[r2SCAN] Co3Cu (R-3m): cell volume per atom = 11.0 Å³ per atom
[PET-OMat-S (machine-learned potential)] Fe2Ga8AlIn (I4/m): cell volume per atom = 16.9 Å³ per atom